DFT results

- α-cristobalite SiO2(101) with 4.9 single silanols per nm², surface O atom (bonded to Si, and to Zr of the adsorbate; 0.1 Å below the adsorbate-free surface's top heavy atom) beside reacted Zr(NEtMe)4 (turned into C12H34N4Zr (with H2 from the slab, on O)), coverage 0.61 per nm²: r2SCAN ΔSCF on r2SCAN+rVV10 geometries (remark: its lab check passed, but had no case like this; other products may be lower) O 1s binding energy (referenced to the vacuum level of the adsorbate-free surface, calibrated to one measured line) 536.63 eV, O 1s chemical shift referenced to the substrate's own O 1s line -1.35 eV, initial-state O 1s chemical shift referenced to the substrate signal -0.50 eV, final-state relaxation term in BE(O 1s) − BE(substrate O 1s) -0.85 eV